Computed values

r2SCAN+rVV10 predicts that a free-standing (010) slab of polar orthorhombic (Pca21) ZrO2 with 6 cation layers (Sr-doped in the second cation plane, 1 Zr replaced and 1 O removed per 2×1 cell of 54 Å², no adsorbates, polar axis c) (remark: not checked against measurements) has a dissolution energy of rocksalt SrO with displaced host cations forming monoclinic ZrO2 of 0.007 eV per Sr and a doping-induced shift of the dopant-side vacuum level relative to the far-side vacuum level of -0.81 eV.